Calculated properties

Task: estimate the PET-OMat-S (machine-learned potential) result for ordered Hf$_{0.5}$Ti$_{0.5}$O$_{2}$(010) (space group No. 18) (10.1 Å film).
Answer: surface formation energy 1.1 J/m²

Task: estimate the PET-OMAD-S+D3(BJ) (machine-learned potential) result for TaVO$_{5}$(010) (space group No. 11) (9.3 Å film).
Answer: surface formation energy 1.0 J/m²